Simulation summary

[DFT (PBEsol)] Ti4WAl2C3 (space group R3m), neutral Al-site vacancy (next to 6 Al and 6 Ti), 40-atom simulation cell: near-Fermi-level density of states (DOS, window half-width ≈ 0.4 eV) = 0.448 states/eV per atom
[r2SCAN meta-GGA] SrLaGa2 (010) surface (space group P21/m), thickness t = 10.8 Å: near-Fermi-level density of states (DOS, window half-width ≈ 0.2 eV) = 0.848 states/eV per atom
[SevenNet-l3i5 (machine-learned potential)] CaLa2HfO6 (space group P21/c): ΔHf = -3.4 eV per atom
[DFT-LDA] Fe2Co3Ga (space group P-3m1), (10-10) surface, 6.9 Å film (remark: doubtful): spin polarization near the Fermi level = -43.82 %
[r2SCAN meta-GGA] ordered Sc0.4In0.4Ga0.2N (space group Immm): ΔHf = -0.8 eV per atom
[HSE06 hybrid DFT] Sr2SeH2 (space group C2/m): a-axis length = 3.962 angstrom, lattice parameter c = 12.91 angstrom, mass density = 4.199 g/cm^3, nearest-neighbor distance averaged over all atoms = 2.624 angstrom, average nearest-neighbor distance around Se (CN = 20) = 3.636 angstrom
[DFT-LDA] Cs2Rh2NiS4 (space group Fmmm): near-Fermi-level density of states (DOS, window half-width ≈ 0.2 eV) = 0.826 states/eV per atom, maximum local spin moment = 0.004 Bohr magnetons
[DFT (PBEsol)] La3YN4 (space group Pm-3m): volume per atom = 17 A^3/atom
[r2SCAN meta-GGA] V2AgO6 (100) surface (space group P-1), thickness t = 6.9 Å (remark: doubtful): magnetic moment per atom = 0.1 Bohr magnetons per atom
[r2SCAN+D3(BJ)] ordered SnSe1.5Te0.5 (space group Pmn21), two-dimensional crystal, number of layers: 1: nearest-neighbor distance averaged over all atoms = 2.745 angstrom, thickness between the outermost atoms = 3.373 angstrom, a-axis length = 3.904 angstrom, b-axis length = 6.727 angstrom
[DFT (PBEsol)] Sc3IrGa2Al3 (space group P-62m): incompressibility = 110 GPa
[DFT (PBEsol)] Ba3Al2Ge4 (010) surface (space group C2/m), thickness t = 4.3 Å: surface energy γ = 0.8 J/m²
[DFT (PBEsol)] CoNi2Cu2 (space group C2): near-Fermi-level density of states (DOS, window half-width ≈ 0.4 eV) = 1.059 states/eV per atom, spin polarization near the Fermi level = -54.52 %, maximum local spin moment = 1.654 Bohr magnetons
[SG4] Y2C electride (space group R-3m), (11-20) surface, 5.3 Å film: near-Fermi-level density of states (DOS, window half-width ≈ 0.2 eV) = 1.173 states/eV per atom
[N12] Tl2HSBr (space group P21/m): electron band mass = 0.33 mₑ
[r2SCAN meta-GGA] Zr2GaSb3 (space group P-4m2), Zn substituting for Ga, 1/4 substitution: near-Fermi-level density of states (DOS, window half-width ≈ 0.4 eV) = 0.393 states/eV per atom